formula, symmetry, system, functional, calculated band gap [eV]
Ta3W2Mo(100) slab, P2/m, 8.4 Å slab, r²SCAN, 0.00
Ta2NbW3(010) slab, Cmmm, 6.8 Å slab, HSE, 0.00
Ba2Sr6Au, Fm-3m, "(111) surface, 21.1 Å film", HSE03, 0.00
Ta2MoGa2(100) slab, P4/mbm, 6.7 Å slab, GGA-PBEsol, 0.00